Simulation summary

With r²SCAN, we obtain for Zn3Be8GaTe12 in P1, #1 an electron effective mass in the lightest direction of 0.99 m_e, an electron effective mass in the heaviest direction of 16.75 m_e, an energy separation to the next conduction band at the CBM of 0.82 eV, a minimum energy separation to the next conduction band for states near the CBM of 0.55 eV, a splitting between the spin-up and spin-down conduction band minima of 0.00 eV and a hole effective mass in the lightest direction of 1.73 m_e.
With r2SCAN+U, we obtain for Zn6Ni23FeO30 in Cm an electron effective mass in the lightest direction of 0.30 m_e, an electron effective mass in the heaviest direction of 0.31 m_e, an energy separation to the next conduction band at the CBM of 0.72 eV, a minimum energy separation to the next conduction band for states near the CBM of 0.57 eV, a splitting between the spin-up and spin-down conduction band minima of 0.02 eV and an energy separation between the highest and second-highest valence bands at the VBM k-point of 1.07 eV.